## (110) MoPtTiV surface (F-43m, #216), 8.7 Å thin film
DFT (r2SCAN) results
density of states N(E) averaged over approximately EF ± 0.2 eV: 0.869 states/eV per atom

## (11-20) delafossite AgO2Sc surface (R-3m, #166), 9.6 Å thin film
r2SCAN+D3(BJ) results
surface energy γ: 1.38 J/m2

## Fr2TlTaO4 (Imm2), neutral Tl vacancy, 32-atom cell
DFT-PBEsol results
remark: doubtful: the cell isn't fully relaxed
total spin moment per cell: 1 μ_B
maximum spin magnetic moment on a single atom: 0.163 μ_B

## Ta2CrS6 (C2/m), sheet, 1 layer
DFT (r2SCAN) results
E_vac − EF: 5.33 eV

## SSe3SnTi, V_S^{0} center (3-fold site) in a sheet, calculated in a cell of 36 atoms
DFT (r2SCAN) results
remark: doubtful
density of states N(E) averaged over approximately EF ± 0.4 eV: 0.193 states/eV per atom

## Pt2Se3Te3Ti (P3m1, #156), Cl_Te center (site 3 of 3), 1 out of 12
rVV10 results
density of states N(E) averaged over approximately EF ± 0.4 eV: 0.514 states/eV per atom
near-EF spin polarization: 23.60 %
total spin moment per cell: 1.421 μ_B
maximum spin magnetic moment on a single atom: 0.362 μ_B

## La2Ni2SbP (P-6m2), neutral P vacancy, 24-atom cell
hybrid DFT (HSE06) results
density of states N(E) averaged over approximately EF ± 0.4 eV: 0.440 states/eV per atom

## Fe4MoTa (F-43m, #216)
PBEsol+DMFT results
largest screened d-shell local moment in the paramagnetic phase: 0.911 μ_B
maximum short-time (τ = 0) d-shell moment: 2.025 μ_B

## Nb2WSi2 (P4/mbm), (100) surface, 9.8 Å film
DFT-PBEsol results
density of states N(E) averaged over approximately EF ± 0.2 eV: 0.550 states/eV per atom

## (100) rubidium silanide surface (P2_1/m, #11), 13.8 Å thin film
DFT (r2SCAN) results
electron affinity (EA): 1.87 eV

## MgTi4InN2 (P-6m2)
hybrid DFT (HSE06) results
density of states N(E) averaged over approximately EF ± 0.4 eV: 0.393 states/eV per atom

## silver indium selenide (R-3m, #166)
hybrid DFT (HSE06) results
calculated largest eigenvalue gap in the neighborhood of the Fermi level: 0.222 eV
calculated ε(lowest unoccupied) − ε(highest occupied): 0.222 eV
experimental value: AgInSe2 (chalcopyrite, I-42d): band gap = 1.2 eV (298 K)

## Ag3Ba4Cu (Pmm2, #25), Ag_Cu^{0} center, 32-atom simulation cell, with respect to the elemental phases
DFT-PBEsol results
formation energy E_f: -0.58 eV

## (100) AsCuPd6 surface (I4/mmm, #139), 6.1 Å thin film
hybrid DFT (HSE06) results
calculated energy band gap: 0.00 eV

## Nb3O10Ta (P1, #1), V_Nb^{0} center (site 1 of 3), 28-atom simulation cell, with respect to the elemental phases
DFT-PBEsol results
remark: doubtful: it relaxed to a cell whose proportions differ from the given one's by over 8%
formation energy E_f: 12.33 eV

## GaPd2SiSr (P4/nmm, #129)
DFT-PBEsol results
ΔEf: -0.77 eV per atom